Computed values

Q: What does r2SCANh give for Ga17Sn6SbO40 [P1]?
A: The net magnetic moment is 0.0 μB per atom.

Task: estimate the r2SCAN result for La2BC [P4_2/m] (remark: the magnetic order is undecided).
Answer: net magnetic moment 0.0 μB per atom

Q: What does HSE06 give for cubic Ti3Zn2O8?
A: The net magnetic moment is 0.0 μB per atom.

Q: What does r2SCAN+rVV10 give for Ti2Hf4CsSi10Te2 [Pmm2]?
A: The net magnetic moment is 0.0 μB per atom.